Simulation summary

r²SCAN + harmonic transition-state theory gives phosphorus diffusing interstitially in MoN (space group Pnma, no. 62) (kick-out configuration with P in place of N at the energy minimum, transport along the fastest axis [001]) (remark: not checked against measurements; the small cell strains the interstitial, raising its energy; the small cell strains the saddle, raising its energy; one saddle of the network is mostly a move of host atoms, with an assumed prefactor; a lower path may have been missed; most of the impurity would be trapped at vacancies, so a measured diffusivity would be lower; reaching this path from the most stable site may cost more) a log10 of the diffusivity in m²/s (100 °C) of -50.9, a log10 of the diffusivity in m²/s (400 °C) of -31.2, a log10 of the diffusivity in m²/s (800 °C) of -22.2, an activation energy of diffusion (Arrhenius slope at 400 °C) of 3.26 eV and a log10 of the diffusion prefactor D0 in m²/s (400 °C) of -6.8.
PBEsol + harmonic transition-state theory on rescaled r²SCAN geometries and vibrations gives boron diffusing interstitially in TaSi2 (space group P6222, no. 180) (slowest axis ∥ [001]) (remark: not checked against measurements; most of the impurity would be trapped at vacancies, so a measured diffusivity would be lower) a log10 of the diffusivity in m²/s (100 °C) of -34.6, a log10 of the diffusivity in m²/s (400 °C) of -21.8, a log10 of the diffusivity in m²/s (800 °C) of -15.9, an activation energy of diffusion (Arrhenius slope at 400 °C) of 2.13 eV and a log10 of the diffusion prefactor D0 in m²/s (400 °C) of -5.8.
PBEsol + harmonic transition-state theory on rescaled r²SCAN geometries and vibrations predicts that sulfur diffusing interstitially in ZrN (space group Fm-3m, no. 225) (in its equilibrium configuration S kicks out a host N atom and occupies its site) (remark: not checked against measurements; the lowest interstitial has a host atom off its site, which may take a high barrier to reach; in the undisturbed crystal it would dissolve less, bind to vacancies much more strongly and perhaps move faster; the small cell strains the interstitial, raising its energy; the small cell strains the saddle, raising its energy; a lower path may have been missed; most of the impurity would be trapped at vacancies, so a measured diffusivity would be lower) has a log10 of the diffusivity in m²/s (100 °C) of -52.0, a log10 of the diffusivity in m²/s (400 °C) of -32.2, a log10 of the diffusivity in m²/s (800 °C) of -23.0, an activation energy of diffusion (Arrhenius slope at 400 °C) of 3.30 eV and a log10 of the diffusion prefactor D0 in m²/s (400 °C) of -7.4.
r²SCAN+rVV10 + harmonic transition-state theory on rescaled r²SCAN geometries and vibrations predicts that P migration by the interstitial mechanism in VSi2 (space group P6222) (on the way P takes a site of Si and pushes that atom out, in the fastest direction, along [001]) (remark: not checked against measurements; one saddle of the network is mostly a move of host atoms, with an assumed prefactor; a lower path may have been missed; most of the impurity would be trapped at vacancies, so a measured diffusivity would be lower) has a log10 of the diffusivity in m²/s (100 °C) of -25.7, a log10 of the diffusivity in m²/s (400 °C) of -16.8, a log10 of the diffusivity in m²/s (800 °C) of -12.8, an activation energy of diffusion (Arrhenius slope at 400 °C) of 1.46 eV and a log10 of the diffusion prefactor D0 in m²/s (400 °C) of -5.9.
RPBE + harmonic transition-state theory on rescaled r²SCAN geometries and vibrations gives phosphorus diffusing interstitially in NiSi (space group Pnma, no. 62) (ground state P_Si with the Si atom pushed out, slow axis [001]) (remark: not checked against measurements; the lowest interstitial has a host atom off its site, which may take a high barrier to reach; in the undisturbed crystal it would dissolve less, bind to vacancies much more strongly and perhaps move faster; one saddle of the network is mostly a move of host atoms, with an assumed prefactor; most of the impurity would be trapped at vacancies, so a measured diffusivity would be lower; reaching this path from the most stable site may cost more) a log10 of the diffusivity in m²/s (100 °C) of -28.4, a log10 of the diffusivity in m²/s (400 °C) of -18.7, a log10 of the diffusivity in m²/s (800 °C) of -14.4, an activation energy of diffusion (Arrhenius slope at 400 °C) of 1.58 eV and a log10 of the diffusion prefactor D0 in m²/s (400 °C) of -6.9.
r²SCAN + harmonic transition-state theory predicts that one carbon atom introduced into the amorphous Ti42C17N41 structure (averaged over cells, tunneling neglected) (remark: not checked against measurements; the glass itself settled at a site, which makes this unsure; a most stable site has a host atom moved to another place, and a lower one may have been missed; an unconverged hop may be higher; the glass itself settled at a saddle, which makes this unsure; one hop may have a higher saddle; exchange with the host's own atoms wasn't searched, and may be easier; for H in metallic glasses such barriers are mostly above the measured ones; a learned potential made the glass; may be off by several orders of magnitude) has a log10 of the diffusivity in m²/s (25 °C) of -59.8, a log10 of the diffusivity in m²/s (100 °C) of -49.1 and a log10 of the diffusivity in m²/s (400 °C) of -30.2.
r²SCAN+rVV10 + harmonic transition-state theory on rescaled r²SCAN geometries and vibrations gives argon diffusing interstitially in Pt (space group Fm-3m, no. 225) (in its equilibrium configuration Ar kicks out a host Pt atom and occupies its site) (remark: not checked against measurements; run without spin, though r2SCAN would give the crystal moments; the small cell strains the interstitial, raising its energy; the small cell strains the saddle, raising its energy; the barrier differs much at the rougher settings that chose the path; most of the impurity would be trapped at vacancies, so a measured diffusivity would be lower; reaching this path from the most stable site may cost more) a log10 of the diffusivity in m²/s (100 °C) of -17.3, a log10 of the diffusivity in m²/s (400 °C) of -12.9, a log10 of the diffusivity in m²/s (800 °C) of -10.9, an activation energy of diffusion (Arrhenius slope at 400 °C) of 0.72 eV and a log10 of the diffusion prefactor D0 in m²/s (400 °C) of -7.5.
RPBE + harmonic transition-state theory on rescaled r²SCAN geometries and vibrations predicts that Cl migration by the interstitial mechanism in Ag (space group Fm-3m) (remark: not checked against measurements; most of the impurity would be trapped at vacancies, so a measured diffusivity would be lower) has a log10 of the diffusivity in m²/s (100 °C) of -9.0, a log10 of the diffusivity in m²/s (400 °C) of -7.8, a log10 of the diffusivity in m²/s (800 °C) of -7.3, an activation energy of diffusion (Arrhenius slope at 400 °C) of 0.19 eV and a log10 of the diffusion prefactor D0 in m²/s (400 °C) of -6.4.
RPBE + harmonic transition-state theory on rescaled r²SCAN geometries and vibrations predicts that helium diffusing interstitially in TiAl3 (space group I4/mmm, no. 139) (in the (001) plane, along the fastest axis) (remark: not checked against measurements; most of the impurity would be trapped at vacancies, so a measured diffusivity would be lower) has a log10 of the diffusivity in m²/s (100 °C) of -13.7, a log10 of the diffusivity in m²/s (400 °C) of -9.9, a log10 of the diffusivity in m²/s (800 °C) of -8.1, an activation energy of diffusion (Arrhenius slope at 400 °C) of 0.65 eV and a log10 of the diffusion prefactor D0 in m²/s (400 °C) of -5.1.
r²SCAN + harmonic transition-state theory predicts that boron diffusing interstitially in Ta (space group P42/mnm, no. 136) (in the (001) plane, along the fastest axis) (remark: this method missed its lab check on diffusivities) has a log10 of the diffusivity in m²/s (100 °C) of -20.4, a log10 of the diffusivity in m²/s (400 °C) of -13.8, a log10 of the diffusivity in m²/s (800 °C) of -10.7, an activation energy of diffusion (Arrhenius slope at 400 °C) of 1.09 eV and a log10 of the diffusion prefactor D0 in m²/s (400 °C) of -5.6.
r²SCAN+rVV10 + harmonic transition-state theory on rescaled r²SCAN geometries and vibrations gives Cl migration by the interstitial mechanism in NbB2 (space group P6/mmm) (in the fastest direction, along [001]) (remark: not checked against measurements; the real crystal is probably full of vacancies, unlike this ideal one; the small cell strains the interstitial, raising its energy; the small cell strains the saddle, raising its energy; most of the impurity would be trapped at vacancies, so a measured diffusivity would be lower) a log10 of the diffusivity in m²/s (100 °C) of -17.1, a log10 of the diffusivity in m²/s (400 °C) of -12.3, a log10 of the diffusivity in m²/s (800 °C) of -10.1, an activation energy of diffusion (Arrhenius slope at 400 °C) of 0.79 eV and a log10 of the diffusion prefactor D0 in m²/s (400 °C) of -6.4.
r²SCAN + harmonic transition-state theory predicts that sulfur diffusing interstitially in WC (space group P-6m2, no. 187) (S on the C site with that atom kicked out in the ground state, along the fastest diffusion direction, in the (001) plane) (remark: not checked against measurements; the small cell strains the saddle, raising its energy; a lower path may have been missed; most of the impurity would be trapped at vacancies, so a measured diffusivity would be lower) has a log10 of the diffusivity in m²/s (100 °C) of -64.2, a log10 of the diffusivity in m²/s (400 °C) of -38.7, a log10 of the diffusivity in m²/s (800 °C) of -26.9, an activation energy of diffusion (Arrhenius slope at 400 °C) of 4.24 eV and a log10 of the diffusion prefactor D0 in m²/s (400 °C) of -6.9.
PBEsol + harmonic transition-state theory on rescaled r²SCAN geometries and vibrations predicts that Cl migration by the interstitial mechanism in Nb (space group Im-3m) (remark: not checked against measurements) has a log10 of the diffusivity in m²/s (100 °C) of -21.5, a log10 of the diffusivity in m²/s (400 °C) of -15.0, a log10 of the diffusivity in m²/s (800 °C) of -11.9, an activation energy of diffusion (Arrhenius slope at 400 °C) of 1.09 eV and a log10 of the diffusion prefactor D0 in m²/s (400 °C) of -6.8.
RPBE + harmonic transition-state theory on rescaled r²SCAN geometries and vibrations predicts that one carbon atom introduced into the amorphous WN structure (averaged over cells, tunneling neglected) (remark: not checked against measurements; a most stable site has a host atom moved to another place, and a lower one may have been missed; a lower path may have been missed; a cell of the glass isn't fully settled; the settled glass's own saddles weren't calculated, which makes the barrier unsure; an unconverged hop may be higher; for H in metallic glasses such barriers are mostly above the measured ones; a learned potential made the glass; may be off by several orders of magnitude) has a log10 of the diffusivity in m²/s (25 °C) of -59.9, a log10 of the diffusivity in m²/s (100 °C) of -49.2 and a log10 of the diffusivity in m²/s (400 °C) of -30.2.
r²SCAN+rVV10 + harmonic transition-state theory on rescaled r²SCAN geometries and vibrations gives P migration by the interstitial mechanism in Ti2N (space group P42/mnm) (at rest P takes a site of N and pushes that atom out, in the fastest direction, along [001]) (remark: not checked against measurements; the lowest interstitial has a host atom off its site, which may take a high barrier to reach; in the undisturbed crystal it would dissolve less, bind to vacancies more strongly and perhaps move faster; one saddle of the network is mostly a move of host atoms, with an assumed prefactor; a lower path may have been missed; reaching this path from the most stable site may cost more) a log10 of the diffusivity in m²/s (100 °C) of -16.7, a log10 of the diffusivity in m²/s (400 °C) of -12.7, a log10 of the diffusivity in m²/s (800 °C) of -10.9, an activation energy of diffusion (Arrhenius slope at 400 °C) of 0.66 eV and a log10 of the diffusion prefactor D0 in m²/s (400 °C) of -7.8.